Calculated properties

At the GGA-PBEsol level, Rb4RhO4 in #12 shows a lowest Γ-point phonon frequency excluding acoustic modes (imaginary reported as negative) of 73.14 cm⁻¹.